optB88-vdW on rev-vdW-DF2 geometries gives an ordered monolayer of the thiol C12H10S (R-SH → RS* + ½ H2, R = biphenyl-4-yl) on bare Mo(110) (4.77 molecules per nm², 2 per cell) (remark: not checked against measurements; noisy by about 0.05 eV) a work function of the uncoated surface of 4.85 eV.

optB88-vdW on rev-vdW-DF2 geometries gives an ordered monolayer of the thiol C11H24S (R-SH → RS* + ½ H2, R = undecyl) on Ag(111) (clean surface) (3.97 molecules per nm², 2 per cell) (remark: not checked against measurements; noisy by about 0.05 eV) a work function of the uncoated surface of 4.81 eV.

optB88-vdW on rev-vdW-DF2 geometries predicts that an ordered monolayer of the phosphonic acid C12H24F3O3P (R-PO(OH)2 → RPO3H* + ½ H2, R = 12,12,12-trifluorododecyl) on Cu(111) (clean surface) (4.55 molecules per nm², 1 per cell) (remark: not checked against measurements; noisy by about 0.05 eV) has a work function of the uncoated surface of 5.09 eV.

optB88-vdW on rev-vdW-DF2 geometries gives an ordered monolayer of the thiol C8H18S (R-SH → RS* + ½ H2, R = octyl) on Co(0001) (clean surface) (3.81 molecules per nm², 1 per cell) (remark: not checked against measurements; noisy by about 0.05 eV) a work function of the uncoated surface of 5.23 eV.

optB88-vdW on rev-vdW-DF2 geometries predicts that an ordered monolayer of the phosphonic acid C8H19O3P (R-PO(OH)2 → RPO3* + H2, R = octyl) on Ru(0001) (clean surface) (4.54 molecules per nm², 2 per cell) (remark: not checked against measurements; noisy by about 0.05 eV) has a work function of the uncoated surface of 5.32 eV.

optB88-vdW on rev-vdW-DF2 geometries predicts that an ordered monolayer of the phosphonic acid C10H6F17O3P (R-PO(OH)2 → RPO3* + H2, R = 1H,1H,2H,2H-perfluorodecyl) on W(110) (clean surface) (3.54 molecules per nm², 1 per cell) (remark: not checked against measurements; noisy by about 0.05 eV) has a work function of the uncoated surface of 5.06 eV.